First-principles data

Q: What does r2SCAN+rVV10 give for NiPtS2 [Pm]?
A: The enthalpy of formation is -0.48 eV/atom.

Task: estimate the r²SCAN result for BaFe4As4 [Pmm2].
Answer: enthalpy of formation -0.32 eV/atom

Q: What does r²SCAN give for Fe2Al2Si3 [P42]?
A: The enthalpy of formation is -0.17 eV/atom.

Task: estimate the r²SCAN result for Ni11S24 [P2/m].
Answer: enthalpy of formation -0.38 eV/atom

Q: What does r2SCAN+rVV10 give for Cu2PSe4F [Fmm2]?
A: The enthalpy of formation is -0.52 eV/atom.

Q: What does r2SCAN+U give for BaCuFeF6 [P21/c]?
A: The enthalpy of formation is -2.84 eV/atom.

Task: estimate the r²SCAN result for SrAgNbO4 [Cc].
Answer: enthalpy of formation -2.49 eV/atom

Task: estimate the r2SCAN+U result for iron trifluoride [I-4].
Answer: enthalpy of formation -2.36 eV/atom
As measured, FeF3 (D0_12, R-3c) has a formation enthalpy of -1041.8 kJ/mol (298 K).

Q: What does r2SCAN+U+rVV10 give for Pb9Ti5O28 [P-1]?
A: The enthalpy of formation is -1.84 eV/atom.

Q: What does r²SCAN give for SrTaCu2As3 [Pnma]?
A: The enthalpy of formation is -0.54 eV/atom.

Q: What does r2SCAN+rVV10 give for BaHg3Fe2Os2O12 [Pn-3]?
A: The enthalpy of formation is -1.29 eV/atom.

Task: estimate the HSE result for Cu3Co4O7 [R3m].
Answer: enthalpy of formation -1.10 eV/atom

Q: What does r2SCAN+rVV10 give for RbHg2Cd2As3 [Pmmm]?
A: The enthalpy of formation is -0.18 eV/atom.

Task: estimate the r2SCAN+U result for Lu2CuFeO5 [P-6m2].
Answer: enthalpy of formation -2.75 eV/atom

Q: What does r²SCAN give for NbVMn6 [P4/mmm]?
A: The enthalpy of formation is -0.02 eV/atom.

Task: estimate the r2SCAN+U result for Li2FeF4 [Cmcm].
Answer: enthalpy of formation -2.85 eV/atom

Task: estimate the r²SCAN result for MgMnN2 [I-4].
Answer: enthalpy of formation -0.60 eV/atom

Task: estimate the r2SCAN+rVV10 result for aluminum antimonide.
Answer: enthalpy of formation -0.24 eV/atom
Experiment gives it a formation enthalpy of -50.2 kJ/mol (zincblende, 300 K).

Q: What does r2SCAN+rVV10 give for In2GeSe4 [C2/m]?
A: The enthalpy of formation is -0.50 eV/atom.

Q: What does r2SCAN+U give for Ga3TiO6 [P-1]?
A: The enthalpy of formation is -2.42 eV/atom.

Task: estimate the r²SCAN result for LuMoGe [P4/nmm].
Answer: enthalpy of formation -0.53 eV/atom

Q: What does r²SCAN give for V5Ru2Pt3 [P2/m]?
A: The enthalpy of formation is -0.50 eV/atom.

Q: What does r2SCAN+U+rVV10 give for TeSO6 [P-1]?
A: The enthalpy of formation is -1.09 eV/atom.

Q: What does r2SCAN+rVV10 give for GaO [Pnnm]?
A: The enthalpy of formation is -1.75 eV/atom.